[HSE06 on r2SCAN geometries] InGaZnO4 in a low-density amorphous state at 4.75 g/cm³, In atom (bonded to 5 O at 2.12 to 2.31 Å), defect-free, quenched sample 4 (remark: such values missed their lab check, which had only other elements; a learned potential made the glass): C_Q(¹¹⁵In) = -183 MHz
[HSE06-D3//r2SCAN+rVV10] acetic acid adsorbed on amorphous HfO2 with 6.7 F per nm², coverage 0.84 per nm², reacted: split into C2H3O2 (on Hf) and H (on O), 1 O-H bond opened (remark: not checked against measurements; one small patch, and a learned potential made the glass; the surface is metastable, as it has a lower form; other products may be lower): reactive adsorption energy relative to the gas-phase molecule (negative = exothermic) = -1.65 eV
[ωB97M-V/SMD//B3LYP-D4] the aqueous cleavage of the Si-N bond of Si(NH2)3-N(SiH3)2 (a cluster model of silicon nitride) by H2PO4⁻, 3 further explicit waters, etchant at 1 mol/L, associative path (remark: this method missed its lab check; probably overstates the barrier, as another protonated group would leave first; ωB97M-V's Si-N barriers are far below those from measured etch rates): gas-phase electronic term ΔE‡_gas of the Gibbs energy of activation at 25 °C = 2.4 kJ mol⁻¹, solvation part of ΔG_act (continuum model, T = 25 °C) = 74.3 kJ mol⁻¹, zero-point energy contribution to the Gibbs free energy of activation at 25 °C = -23.0 kJ mol⁻¹, thermal enthalpy contribution to ΔG‡ at 25 °C = 2.4 kJ mol⁻¹, ΔG‡ − ΔH‡ at 25 °C (entropic term, −TΔS‡) = -4.4 kJ mol⁻¹
[r2SCAN on r2SCAN+rVV10 geometries] porous organosilicate glass (SiCOH) with a CH3:Si ratio of 2:3 (Si27C18O45H54 model), reaction Si-O + NH3 → Si-NH2 + H-O of one molecule with one Si-O bond, lowest found in a search over such bonds (remark: the same calculation in r2SCAN+rVV10 missed its lab check on reaction energies; the glass is a bond-switching model): reaction energy ΔE referenced to the isolated molecule and the bare glass, negative if favorable = 0.21 eV
[r2SCAN] AlRu (space group Pm-3m, No. 221), decohesion between adjacent (310) planes, cut between atomic planes 0.94 Å apart, with Ru and Al outermost on both sides (remark: r2SCAN probably overstates the clean faces' magnetism): traction at a rigid opening displacement of 0.15 Å = 17.7 GPa, traction at a rigid opening displacement of 0.3 Å = 28.5 GPa, traction at a rigid opening displacement of 0.45 Å = 34.3 GPa, traction at a rigid opening displacement of 0.6 Å = 35.8 GPa, traction at a rigid opening displacement of 0.8 Å = 34.7 GPa, traction at a rigid opening displacement of 1.05 Å = 30.4 GPa
[r2SCAN on PBEsol geometries] ScAl3 (space group Pm-3m, No. 221), random distribution of Sc on the Al sublattice, 5.8 per 100 lattice sites, or 8% of the Al sites: density of states at the Fermi level = 0.43 states/(eV atom)
[PBEsol] Ta (space group Im-3m), Mg on Ta's site (remark: this method missed its lab check): Ω_rel = 1.5 Å^3, strain derivative of the formation energy under tensile biaxial strain in the (110) plane = -19 meV/%, dE_f/dε (uniaxial stress ∥ [100], tensile ε > 0) = -5 meV/%
[HISS] N on O's site in amorphous Ga-Zn oxide (Ga:Zn = 2:1), at an O site originally bonded to Ga at 1.85 Å, Ga at 1.92 Å, Zn at 2.20 Å, Zn at 2.24 Å, Fermi level at the conduction band minimum, against ½N2 and ½O2 (remark: a learned potential made the glass; not checked against measurements, and a related check on crystals missed; a single hole may be bound too weakly; one site in one model; may include the glass's own relaxation): formation energy at charge 0 = 4.90 eV
[rev-vdW-DF2] AlHF2 on the mixed aluminum/iridium-terminated IrAl (110) surface (remark: a bond is so stretched that an adsorbate may be little more than its pieces): zero-point energy change on adsorption (ΔZPE) = 0.04 eV, net Bader charge of the adsorbate = 0.29 e, change in work function due to adsorption of one adsorbate per 1.02 nm² = 0.48 eV, highest harmonic vibrational frequency of the adsorbate = 1954 cm⁻¹
[r2SCAN on HSE06 geometries] diamond cubic Si (space group Fd-3m, No. 227), Ga-Ga pair (Ga_{Si}–Ga_{Si}), charge -1, spin 1/2, about D3d symmetry, nucleus: Si with 4 Si at 2.35 to 2.36 Å, 7.61 Å from the atom with the most spin, mean of 6 alike: Voronoi atomic spin population ρ = 0.007 electrons
[r2SCAN] Pb (space group Fm-3m), slip by 1/2[1-10] on (111) (remark: not checked against measurements): γ_usf, relaxed parallel as well as perpendicular to the slip plane = 48.8 mJ/m², normalised shear displacement at the peak of the γ-line, relaxed laterally and along the normal = 0.65
[r2SCAN] amorphous In-Ga mixed oxide with a molar In-to-Ga ratio of 1:5, Ga atom (neighbours O at 1.89, 1.90, 1.93 and 2.20 Å; H at 1.55 Å; nearest metal Ga at 2.69 Å; 1.55 Å from the defect) at an O vacancy holding one H (charge -1; as H on metal; the missing O was bonded to 3 Ga; nearest metals Ga at 2.1 Å, Ga at 2.2 Å, Ga at 2.3 Å, Ga at 3.1 Å and Ga at 3.7 Å) (remark: not checked against measurements; a learned potential made the glass; metals trap two of the electrons, and in HSE06 such forms are almost never as stable as charge +1; includes a lasting rearrangement of the glass; without the cell's charged background, about 0.2 eV higher per unit of positive charge; with the core hole its sign may differ): initial-state Ga 1s binding energy relative to the average for gallium in the defect-free film = 0.01 eV, Ga 1s binding energy shift without final-state effects, relative to the same atom in the absence of the defect = -0.04 eV